crystal; space group; case; method; remark; result
an N vacancy near the interface of Si3N4 on the polar faces of GaN; -; 6.0 Å into the GaN from interface 2, the N face, (000-1), of GaN against Si3N4, at a site bonded to 4 Ga; DFT-HSE06; one site in one model; highest Hirshfeld atomic spin density, on Ga, q = 0 0.17 μ_B
zinc oxide; -; (Ag_Zn–Ga_Zn) defect complex, charge +1, spin 1/2, about C1 symmetry, nucleus: Ga with 4 O at 1.83 to 1.87 Å, part of the defect, 3.53 Å from the atom with the most spin; DD-PBE0 on HSE06 geometries; the isotropic part lacks core polarization; "isotropic hf interaction constant a of ⁶⁹Ga -0.90 MHz; ⁶⁹Ga anisotropic hyperfine parameter b (A∥ = a + 2b) 0.27 MHz"
wurtzite AlN; P63mc; B on Al's site next to Zr on Al's site, in its lowest form at each charge; DD-r²SCAN; not checked against measurements; "lowest principal value of the elastic dipole tensor for q = -1, EF = E_VBM (positive = expansive) -3.9 eV; middle of the three eigenvalues of the elastic dipole P, charge state q = -1, Fermi level pinned at the VBM, P > 0 for expansion 5.9 eV; P_max(q = -1, EF = E_VBM), largest eigenvalue of the elastic dipole tensor (positive = expansion) 21.0 eV"
rhombohedral lanthanum aluminate; -; (F_O–Mg_Al) defect complex, ground-state structure at each charge state q; DFT-HSE06; "rough, as the host's stress is far from linear; the supercell may bias an open shell's anisotropy; not checked against measurements"; "(+1/0) charge transition level above the VBM at -1.5% hydrostatic volume change 0.205 eV; (+1/0) charge transition level above the VBM at +1.5% hydrostatic volume change 0.237 eV; Fermi level above EV at which the stable charge state changes between +1 and 0, with +2% biaxial strain in the (001) plane 0.242 eV; Fermi level above EV at which the stable charge state changes between +1 and 0, for the lowest-energy defect orientation at -1% strain under uniaxial stress along [100] 0.111 eV; Fermi level above EV at which the stable charge state changes between +1 and 0, for the lowest-energy defect orientation at +1% strain under uniaxial stress along [100] 0.175 eV"
elementary step SiI4* → SiI3* + I* at the Si/Ti-terminated (0001) surface of Ti5Si3; -; -; RPBE//rev-vdW-DF2; "the program warned about an electronic state; an earlier saddle may be higher; it probably has a faster way to split; no saddle, and the path may rise further"; "barrier along the proposed path, relative to the adsorbed reactant 0.00 eV; Ea,app along the proposed path (gas-phase reactant as reference) -0.86 eV"
oxidative attack of H2O2 on the Ge–Ge bond of the SiGe model cluster Ge(SiH3)2(OH)-GeH3 in aqueous solution; -; one-step oxidation pathway at c_etchant = 1 M, model with 3 additional explicit H₂O; ωB97M-V/C-PCM//B3LYP-D4; "this method missed its lab check; ωB97M-V's barriers for Ge and SiGe are far above those from measured etch rates"; log₁₀(k_TST/s⁻¹) per bond (25 °C, [etchant] = 1 M) -13.0
amorphous gallium zinc oxide with an atomic Ga:Zn ratio of 5:1; -; "O atom (neighbours Ga at 1.85 Å (which has 5 O), Ga at 1.90 Å (3 O), Zn at 1.97 Å (5 O); 3.24 Å from the defect) at an O vacancy (charge 0; the missing O was bonded to 3 Ga; nearest metals Ga at 1.5 Å, Ga at 1.7 Å, Ga at 2.9 Å, Ga at 3.0 Å and Zn at 3.5 Å), 1 eV broadening applied, energy calibrant: measured ZnO peak"; r²SCAN with a full core hole; "not checked against measurements; a learned potential made the glass"; "O K-edge XAS peak cross-section (1st of 3 peaks) 0.91 Mb; oxygen K-edge photoabsorption cross section at peak 2 of 3 1.16 Mb; photoabsorption cross-section σ at the 3rd of 3 O K-edge peaks 0.40 Mb"
loss of F from Al(CH3CH(CH2)CH3)F* to form Al(CH3CH(CH2)CH3)* and F* on the mixed Al/Ru termination of RuAl(110); -; -; optB88-vdW//rev-vdW-DF2; this method puts whole depositions too far uphill; reaction energy with each species adsorbed separately 0.49 eV